{"compound": "gaseous Mo(allyl)(CO)2⁻", "system": "singlet, anion of: (allyl)dicarbonylmolybdenum", "method": "PBE0-D3(BJ)//ωB97X-D3(BJ)", "ΔE_elec(triplet − singlet) [eV]": 0.25}
{"compound": "a-Si3N4 slab terminated by NH2 (4.3 nm⁻²) and NH (4.3 nm⁻²)", "system": "tricarbonyl(trimethylenemethane)ruthenium adsorbed on a full inhibitor layer of dichlorodimethylsilane (bound by SiMe2Cl2 + H* → SiC2H6Cl* + HCl; 2.6 per nm²), 1.16 nm² slab cell, gas phase at 10 Pa", "method": "transition-state theory on optB88-vdW//r2SCAN+rVV10", "remark": "not checked against measurements; one patch of a glass that a learned potential made; the slab has a lower form; with estimated vibrations", "log10 of the fractional coverage of physisorbed or chemisorbed intact molecules in equilibrium with the gas at 250 °C, not counting reactions": -7.5}
{"compound": "amorphous Al2O3 with 7.2 OH/nm²", "system": "reaction O-H* + MoF6 → O-MoF5* + HF at a full inhibitor layer of butylphosphonic acid (bound by BuPO3H2 + OH* → PC4H10O3* + H2O; 5.4 per nm²), less one molecule per cell,, 1.11 nm² slab cell, gas phase at 10 Pa", "method": "transition-state theory on rev-vdW-DF2//r2SCAN+rVV10", "remark": "not checked against measurements; one patch of a glass that a learned potential made; the reference layer relaxed to a lower form; the slab has a lower form; with estimated vibrations", "base-10 logarithm of the unimolecular rate constant from the adsorbed state in s⁻¹ at 400 °C": 1.6}
{"compound": "gas-phase reaction [Mg(acac)2]2 → 2 Mg(acac)2", "system": "acac: acetylacetonato", "method": "ωB97M-V//PBE0-D3(BJ)", "remark": "not checked against measurements", "reaction enthalpy for dissociation at 298 K [kJ mol⁻¹]": 127.5, "ΔG_rxn at 298 K and 1 bar [kJ mol⁻¹]": 69, "ΔG_rxn at 500 K and 1 bar [kJ mol⁻¹]": 28, "ΔG_rxn at 700 K and 1 bar [kJ mol⁻¹]": -12}
{"compound": "the gas-phase dissociative ionization e⁻ + GaMe3(NHMe2) → GaMe2(NHMe2)⁺ + CH3 + 2 e⁻", "method": "r2SCAN-D4//ωB97X-D3(BJ)", "remark": "not checked against measurements", "thermochemical reaction threshold ΔE(0 K) [eV]": 7.91}
{"compound": "a-SiO2 with F coverage of 4.1 nm⁻²", "system": "surface F atom (bonded to Si; 0.2 Å below the surface's top heavy atom; one of 6 alike)", "method": "r2SCAN ΔSCF on r2SCAN+rVV10 geometries", "remark": "its lab check passed, but had no case like this; one small patch, and a learned potential made the glass; the surface is metastable, as it has a lower form", "F 1s core-electron binding energy (CEBE) relative to vacuum after calibration to a single measured line [eV]": 693.22}
{"compound": "clean TiN(100) vs. a-SiO2 with 4.1 OH/nm²", "system": "initial uptake of MoOF4 after the inhibitor (dimethylamino)trimethylsilane (100 Pa; a layer with a one-molecule gap in each cell wherever it stays), at 10 Pa precursor", "method": "transition-state theory on r2SCAN+rVV10 (no better than guessing on published processes)", "remark": "this method missed its lab check on sticking probabilities; first steps on ideal surfaces, not a film's selectivity; one patch of a glass that a learned potential made; the slab has a lower form; this approach missed its lab check on selectivity", "lg of the uptake rate on TiN(100) relative to that on SiO2, at 250 °C": 5.7}
{"compound": "surface-bound CH3NC(CH3)NCH2 on aluminum-terminated θ-CuAl2(001)", "method": "rev-vdW-DF2", "remark": "this method missed its lab check", "binding energy to the surface (negative if bound) [eV]": -3.48, "formation energy (gas-phase references: CH4, NH3, H2) [eV]": 2.66}
{"compound": "the aqueous oxidation of the Si-H bond of Si(OSiH3)3-H (a cluster model of silicon's native oxide) by peracetic acid", "system": "3 further explicit waters, etchant at 1 mol/L, multistep oxidation", "method": "r2SCAN-D4/SMD//B3LYP-D4", "remark": "this method missed its lab check; in ωB97M-V/SMD it lies below a neighboring minimum, so is no barrier from that side", "activation free energy ΔG‡ from the isolated reactants to TS1 at 25 °C (H transfer with formation of the Si-O bond) [kJ mol⁻¹]": 61.0}
{"compound": "fragmentation of MgF into magnesium and fluorine atoms in the vapor phase", "method": "B2GP-PLYP-D3(BJ)//ωB97X-D3(BJ)", "remark": "not checked against measurements", "bond strength (BDE, 0 K) [eV]": 4.50}
{"compound": "Ru(Me-amd)2(CO) adsorbed on Al-terminated RuAl(100)", "system": "Me-amd: N,N'-dimethylacetamidinate", "method": "r2SCAN+rVV10//rev-vdW-DF2", "remark": "the same calculation in rev-vdW-DF2 missed its lab check", "formation energy relative to Ru(s), CH4(g), NH3(g), H2O(g) and H2(g) [eV]": 8.21}
{"compound": "rutile TiO2 with 2 Ti replaced by P and 2 O by N in a supercell of 8 formula units", "system": "minimum-energy configuration among those tried, relaxed to σ = 0, SG C2, ideal rutile axes a ≤ b, one domain, 0 K, constant strain", "method": "GGA-PBEsol", "remark": "the same calculation in r2SCAN+rVV10 missed its lab check; the rutile cell is partly reconstructed; undoped rutile TiO2 comes out much too soft", "minimum eigenvalue of the total (electronic + ionic) dielectric tensor": 11.6, "median eigenvalue of the static permittivity tensor εs": 23.2, "maximum static dielectric eigenvalue ε_max": 48.0}
{"compound": "Cl substituting for Si at the coincidence interface of B20 CoSi(001) with Ti(0001)", "system": "A = 1.15 nm² per solute, coincidence lattice of 6:15 surface meshes, azimuthal rotation 0°, Ti strained by 3.4% and -0.5%", "method": "GGA-PBEsol", "remark": "the same calculation in r2SCAN missed its lab check; an idealized interface, with no sites tried inside the Ti; the partner has distorted; a lower structure may exist; a lower, rearranged form isn't counted; the interface was relaxed in a higher electronic state; the conductor would break within itself first", "solute-induced change in the work of separation per solute atom in the Rice-Wang model, solute on the CoSi side after fracture (negative = embrittling) [eV]": -1.02}
{"compound": "CHC(a) → C2(a) + H(a) on the Ru(10-15) facet", "method": "r2SCAN+rVV10//rev-vdW-DF2", "remark": "the same calculation in rev-vdW-DF2 missed its lab check", "activation energy (Ea) relative to the adsorbed reactant state [eV]": 0.70}
{"compound": "gaseous NiCl⁻", "system": "triplet, anion of: nickel monochloride", "method": "B2GP-PLYP-D3(BJ)//ωB97X-D3(BJ)", "remark": "the singlet is spin-contaminated, so the true gap is probably about twice this; a ground state's spin is unsure", "ΔE_elec(singlet − triplet) [eV]": -0.49}
{"compound": "Si2N2O (disilicon dinitride oxide)", "space_group": "Cmc2_1", "system": "iron substituting for silicon, minimum-energy configuration at every charge state", "method": "r²SCAN", "remark": "the supercell may bias an open shell's anisotropy; not checked against measurements", "lowest eigenvalue of the elastic dipole tensor in charge state 0 (positive for lattice expansion) [eV]": 0.5, "intermediate eigenvalue of the elastic dipole tensor in charge state 0 (positive for lattice expansion) [eV]": 5.2, "highest principal component of the elastic dipole tensor, P_max (charge state 0, positive for expansion of the host) [eV]": 6.7}